Crystal & Space group & Case & Method & B$_0$ [GPa] & measured \\
\hline
SnPd$_2$Te$_3$Se$_3$ & P3m1, No. 156 & - & MACE-MPA-0 (machine-learned potential) & 30 & - \\
Pt$_3$Cu$_2$Al & Cmmm, No. 65 & - & r2SCAN meta-GGA & 212 & - \\
CdSn2Se2Te & Fmmm & - & PET-OMat-S (machine-learned potential) & 44 & - \\
Cs$_2$NaP & P6$_3$/mmc, No. 194 & lattice fixed to that of Rb$_2$NaP & GGA-PBEsol & 24 & - \\
CoPtNi$_3$Al$_3$ & P4mm, No. 99 & - & r2SCAN meta-GGA & 199 & - \\
Mg$_2$TiGeO$_6$ & C2/m, No. 12 & - & MACE-MPA-0 (machine-learned potential) & 163 & - \\
ZrGeO$_4$ & I4$_1$/amd, No. 141 & - & MACE-MPA-0 (machine-learned potential) & 188 & ZrGeO4 (I41/a): bulk modulus = 238 GPa \\
Ca$_5$In$_4$Al & P4/mmm, No. 123 & lattice fixed to that of Ca$_5$Mg$_4$Al & PET-OMAD-S (machine-learned potential) & 26 & - \\
Ba$_2$Al$_2$O$_5$ & P4/mmm, No. 123 & - & MACE-MPA-0 (machine-learned potential) & 127 & - \\
HfSe & P6$_3$/mmc, No. 194 & - & r2SCAN meta-GGA & 136 & - \\
NaInSnF$_6$ & P312, No. 149 & - & PET-OMat-S (machine-learned potential) & 20 & - \\
Mg$_2$Ga$_2$O$_2$Se$_3$ & P$\bar{3}$m1, No. 164 & - & rev-vdW-DF2 & 41 & - \\